First-principles data

1. triclinic ordered ZnSn0.5Si0.25Ge0.25N2 (space group P1): PBE+D3 hole effective mass mh* harmonically averaged over directions 0.492 m0
2. trigonal PbSiN2 (space group P3m1): SCAN hole effective mass mh* harmonically averaged over directions 0.418 m0
3. rhombohedral ordered Mg0.5Zn0.5Sn0.75Ge0.25O3 (space group R3): GGA-PBEsol (remark: doubtful) hole effective mass mh* harmonically averaged over directions 2.506 m0
4. trigonal Ca6As3BrCl2 (space group P31m): DFT-LDA (remark: doubtful) hole effective mass mh* harmonically averaged over directions 1.001 m0
5. tetragonal AlBP2 (space group P-4m2): GGA-PBEsol hole effective mass mh* harmonically averaged over directions 0.314 m0
6. trigonal ordered InSe0.5S0.5 (space group P-3m1), 2D form, 1L: PBE+D3(BJ) hole effective mass mh* harmonically averaged over directions 3.763 m0
7. orthorhombic ordered In0.25Ga0.75P0.5Sb0.5 (space group Fmm2): r²SCAN (remark: doubtful: the gap is so narrow that the bands may be inverted) hole effective mass mh* harmonically averaged over directions 0.083 m0
8. Pb2HfTiO6 (space group I4/m): GGA-PBE (remark: doubtful) hole effective mass mh* harmonically averaged over directions 0.720 m0